Computed values

Within rev-vdW-DF2, WTi2S2Se4 (space group P3m1) (-1% biaxial strain in the (0001) plane) is found to have an energy relative to the unstrained cell of 2.796 meV/atom and a mean in-plane stress, positive in tension of -1.988 GPa.
Within DFT-PBEsol, IrSb (space group F-43m, #216) is found to have a volume of 25 Å³ per atom.